Computed values

reaction Ru(acac)2(CO)2* + O* → Ru(CH3C(O)CHC(CH2)O)(acac)(CO)2* + OH* on Ru(10-15) precovered with 5.9 O per nm², 1.69 nm² cell, acac: acetylacetonate | RPBE//rev-vdW-DF2 (remark: the layer rearranges into a higher form than its reference, and a lower one may exist; the search may have missed a lower arrangement of the layer; the clean surface's cell may differ in width) | energy of the transition state less that on the clean surface, both relative to the gas: 2.13 eV